Computed values

Within PET-OMAD-S (machine-learned potential), Hf2NS (P4/mmm) is found to have a shear modulus (Hill average) of 89.83 GPa, a Young's modulus (Hill average) of 232.5 GPa, an elastic constant C11 of 302.2 GPa, an elastic constant C12 of 195.8 GPa, an elastic constant C13 of 62.00 GPa and an elastic constant C33 of 450.6 GPa.

InGaAl2Sb4 (P-4m2) was studied in r2SCAN, where its lowest optical phonon at the zone centre (negative if imaginary) equals 44.86 cm⁻¹.

CsCl-type ScAg was studied in r2SCAN, where its density of states within about 0.2 eV of the Fermi level equals 0.709 states/eV per atom, its mean Fermi velocity equals 5.276 10⁵ m/s, its shear modulus (Hill average) equals 32.61 GPa, its Young's modulus (Hill average) equals 87.24 GPa, its elastic constant C11 equals 113.6 GPa and its elastic constant C12 equals 77.38 GPa.

Within MACE-MPA-0 (machine-learned potential), Hg2SeTe (No. 160) (remark: without LO-TO splitting) is found to have a highest zone-center phonon of 140 cm⁻¹.